{"formula": "SrMgFe2Ti2(PO4)6", "sg": "R3", "case": "(10-14) surface", "xc": "r2SCAN+U", "surface energy [J/m²]": 0.6}